Simulation summary

1. 3-atom Mg cluster on the β-Si3N4(10-10) surface terminated by 4.5 NH2 and 4.5 NH per nm², lowest form found, unreacted with the surface: r2SCAN+rVV10 (remark: this method missed its lab check; the flat form isn't level) energy gain per atom on clustering of isolated adatoms (positive if clustering is favourable) 0.38 eV, E_(N−1) + E1 − EN (adsorbed clusters and isolated adatom) 0.86 eV, E_f/atom, referenced to the bulk metal 1.08 eV, average binding energy per atom of the supported cluster, free-atom reference (positive = bound) 0.74 eV
2. Nb_6 cluster on the bare CoSi2(111) surface, Si-Co-Si trilayer termination, lowest form found, unreacted with the surface: r2SCAN+rVV10 (remark: this method missed its lab check; a larger cell may hold a lower, longer shape) energy gain per atom on clustering of isolated adatoms (positive if clustering is favourable) -1.09 eV, E_f/atom, referenced to the bulk metal 0.31 eV, average binding energy per atom of the supported cluster, free-atom reference (positive = bound) 6.45 eV
3. Mg_5/α-cristobalite SiO2(101) with 4.9 single Si–OH groups per nm², lowest form found, unreacted with the surface: rev-vdW-DF2 (remark: the same calculation in r2SCAN+rVV10 missed its lab check; may include a change of the surface itself) energy gain per atom on clustering of isolated adatoms (positive if clustering is favourable) 0.31 eV, E_(N−1) + E1 − EN (adsorbed clusters and isolated adatom) 0.41 eV, E_f/atom, referenced to the bulk metal 0.90 eV, average binding energy per atom of the supported cluster, free-atom reference (positive = bound) 0.47 eV, E_3 + E_2 − EN (adsorbed clusters, N the total number of atoms) 1.02 eV
4. 2-atom Zn cluster on hydroxylated monoclinic HfO2(-111), with 2.3 terminal OH and 2.3 bridging OH per nm², lowest form found, unreacted with the surface: rev-vdW-DF2 (remark: the same calculation in r2SCAN+rVV10 missed its lab check; a cluster changed between flat and heaped in this method; the heaped form may be barely stable, or a saddle) energy gain per atom on clustering of isolated adatoms (positive if clustering is favourable) 0.00 eV, E_(N−1) + E1 − EN (adsorbed clusters and isolated adatom) 0.01 eV, E_f/atom, referenced to the bulk metal 0.81 eV, average binding energy per atom of the supported cluster, free-atom reference (positive = bound) 0.29 eV
5. Re cluster of 5 atoms on the hydroxylated α-Al2O3(0001) surface, with 15.3 bridging OH per nm², lowest form found, unreacted with the surface: rev-vdW-DF2 (remark: the same calculation in r2SCAN+rVV10 missed its lab check; rests on an intact structure that is metastable against reacting with the surface) energy gain per atom on clustering of isolated adatoms (positive if clustering is favourable) 3.80 eV, E_(N−1) + E1 − EN (adsorbed clusters and isolated adatom) 5.15 eV, E_f/atom, referenced to the bulk metal 3.68 eV, average binding energy per atom of the supported cluster, free-atom reference (positive = bound) 4.41 eV, E_3 + E_2 − EN (adsorbed clusters, N the total number of atoms) 5.91 eV
6. 3-atom Sb cluster on bare Ta-terminated θ-TaN(0001), lowest form found, unreacted with the surface: PBEsol (remark: the same calculation in r2SCAN+rVV10 missed its lab check) energy gain per atom on clustering of isolated adatoms (positive if clustering is favourable) -0.11 eV, E_(N−1) + E1 − EN (adsorbed clusters and isolated adatom) 0.03 eV, average binding energy per atom of the supported cluster, free-atom reference (positive = bound) 5.19 eV
7. a 2-atom Mo cluster on bare NiAl(110), lowest form found, unreacted with the surface: RPBE (remark: the same calculation in r2SCAN+rVV10 missed its lab check) energy gain per atom on clustering of isolated adatoms (positive if clustering is favourable) 1.06 eV, E_(N−1) + E1 − EN (adsorbed clusters and isolated adatom) 2.11 eV